Calculated properties

| formula | symmetry | functional | result |
|---|---|---|---|
| Ca2Ga intermetallic | Pnma | r²SCAN | ρλ along the worst axis 60.3 ×10⁻¹⁶ Ω m² |
| Ta2Ni3Si | P63/mmc | r²SCAN | ρλ along the worst axis 19.7 ×10⁻¹⁶ Ω m²; degree of spin polarization of the current 13 % |
| Sc5PtAl4 intermetallic | P4/mmm | r²SCAN | ρλ along the worst axis 37.8 ×10⁻¹⁶ Ω m² |
| La3Mg3Ga8 intermetallic | Immm | r²SCAN | ρλ along the worst axis 35.8 ×10⁻¹⁶ Ω m² |
| V6Cr5Ge (vanadium chromium germanide) | Immm | r²SCAN | ρλ along the worst axis 16.8 ×10⁻¹⁶ Ω m²; degree of spin polarization of the current -31 % |
| Ti3MnCo2 intermetallic | P4/mmm | r²SCAN | ρλ along the worst axis 14.9 ×10⁻¹⁶ Ω m²; degree of spin polarization of the current 39 % |
| Sc2H (scandium hydride) | Pna21 | r²SCAN | ρλ along the worst axis 32.9 ×10⁻¹⁶ Ω m²; degree of spin polarization of the current -4 % |
| V2IrPd5 intermetallic | Amm2 | r²SCAN | ρλ along the worst axis 24.5 ×10⁻¹⁶ Ω m² |
| LaAu4Ge2 | Cmmm | r²SCAN | ρλ along the worst axis 16.7 ×10⁻¹⁶ Ω m² |
| Ni8Pt2Si (nickel platinum silicide) | C2/m | r²SCAN | ρλ along the worst axis 11.8 ×10⁻¹⁶ Ω m²; degree of spin polarization of the current 59 % |
| CaPdGa3 intermetallic | I4mm | r²SCAN | ρλ along the worst axis 13.4 ×10⁻¹⁶ Ω m² |
| Sr2CaPt7Al2 | R-3m | r²SCAN | ρλ along the worst axis 29.6 ×10⁻¹⁶ Ω m² |
| CoNi2Rh9 intermetallic | P4/mmm | r²SCAN | ρλ along the worst axis 6.65 ×10⁻¹⁶ Ω m²; degree of spin polarization of the current 8 % |
| Zr4GeTe5 | C2/m | r2SCAN+rVV10 | ρλ along the worst axis 100 ×10⁻¹⁶ Ω m² |
| TaVSe4 (tantalum vanadium selenide) | C2/m | r2SCAN+rVV10 | ρλ along the worst axis 407 ×10⁻¹⁶ Ω m² |
| YScRhPt | P4mm | r²SCAN | ρλ along the worst axis 12.5 ×10⁻¹⁶ Ω m² |
| Mn3GeC | I4/mcm | r²SCAN | ρλ along the worst axis 40.7 ×10⁻¹⁶ Ω m²; degree of spin polarization of the current -64 % |
| Li2Pd3Al intermetallic | P-3m1 | r²SCAN | ρλ along the worst axis 19.3 ×10⁻¹⁶ Ω m² |
| V10Ga6N (vanadium gallium nitride) | P-31m | r²SCAN | ρλ along the worst axis 48.0 ×10⁻¹⁶ Ω m²; degree of spin polarization of the current -4 % |
| LiUTiS4 | Imma | r²SCAN | ρλ along the worst axis 137 ×10⁻¹⁶ Ω m²; degree of spin polarization of the current 100 % |
| Hf5Ge3B | P63/mcm | r²SCAN | ρλ along the worst axis 29.9 ×10⁻¹⁶ Ω m² |
| MgPd3Sb2 (magnesium palladium antimonide) | C2/m | r²SCAN | ρλ along the worst axis 32.9 ×10⁻¹⁶ Ω m² |
| CaCuAg | P-6m2 | r²SCAN | ρλ along the worst axis 18.0 ×10⁻¹⁶ Ω m² |
| Ca3IrSi3 (calcium iridium silicide) | Cmcm | r²SCAN | ρλ along the worst axis 81.2 ×10⁻¹⁶ Ω m² |
| W2RhB2 (tungsten rhodium boride) | Immm | r²SCAN | ρλ along the worst axis 21.5 ×10⁻¹⁶ Ω m² |
| Sc4P3Se | Cmmm | r²SCAN | ρλ along the worst axis 22.9 ×10⁻¹⁶ Ω m² |
| Ce2WMoN6 (cerium tungsten molybdenum nitride) | P21/c | r²SCAN | ρλ along the worst axis 20.0 ×10⁻¹⁶ Ω m² |
| Sr3LaIn2 | Pmc21 | r²SCAN | ρλ along the worst axis 48.9 ×10⁻¹⁶ Ω m²; degree of spin polarization of the current -7 % |
| ZrPd6Ag | P4/mmm | r²SCAN | ρλ along the worst axis 15.3 ×10⁻¹⁶ Ω m² |
| Y2CoSn3 intermetallic | Cm | r²SCAN | ρλ along the worst axis 45.4 ×10⁻¹⁶ Ω m² |
| YRh2Al2 intermetallic | P4/nmm | r²SCAN | ρλ along the worst axis 22.2 ×10⁻¹⁶ Ω m² |
| Zr3Au4Al2 intermetallic | C2/m | r²SCAN | ρλ along the worst axis 27.6 ×10⁻¹⁶ Ω m²; degree of spin polarization of the current 2 % |